DFT results

At the r2SCAN+D3(BJ) level, monoclinic Cu2BiF8 in #12 shows a net magnetic moment of 0.2 μB per atom.
According to BEEF-vdW, tetragonal Sc4CoNi3 in #123 has a net magnetic moment of 0.1 μB per atom.
According to r2SCAN+rVV10, a (001)-oriented surface of orthorhombic Ru5Ir6Co in #71 (17.0 Å thick film) has a net magnetic moment of 0.3 μB per atom.
According to HISS, a (001)-oriented surface of orthorhombic ThCrS3 in #62 (11.7 Å thick film) (remark: not the ground state) has a net magnetic moment of 0.8 μB per atom.
At the PBEsol level, a (001)-oriented surface of tetragonal WCr2 in #139 (4.4 Å thick film) shows a net magnetic moment of 1.7 μB per atom.
According to HSE06+D3(BJ), monoclinic NbVS4 in #12 has a net magnetic moment of 0.3 μB per atom.
According to r2SCAN, a (110)-oriented surface of cubic Ba2CaRuO6 in #225 (5.9 Å thick film) (remark: not the ground state) has a net magnetic moment of 0.2 μB per atom.
At the r2SCAN+rVV10 level, rhombohedral Li2MgCoF6 in #146 shows a net magnetic moment of 0.3 μB per atom.
According to PBEsol+SOC, tetragonal PrZnSbO in #129 has a net magnetic moment of 0.5 μB per atom.
At the LDA level, Fe6Ga in R-3m shows a net magnetic moment of 2.0 μB per atom.
At the LDA level, orthorhombic CrSeI in #59 shows a net magnetic moment of 1.0 μB per atom.
According to PBEsol, triclinic Fe5Ni4Ir2Ga in #1 has a net magnetic moment of 1.2 μB per atom.
At the PBEsol level, monoclinic CuZnP2O7 in #15 shows a net magnetic moment of 0.1 μB per atom.
According to r2SCAN, a (100)-oriented surface of orthorhombic CoNiGe in #26 (9.4 Å thick film) has a net magnetic moment of 0.5 μB per atom.
According to r2SCAN, a (110)-oriented surface of tetragonal Co3CuAl2 in #99 (3.9 Å thick film) has a net magnetic moment of 0.8 μB per atom.
At the PBEsol level, a (100)-oriented surface of tetragonal Ca4FeO5 in #87 (7.3 Å thick film) shows a net magnetic moment of 0.4 μB per atom.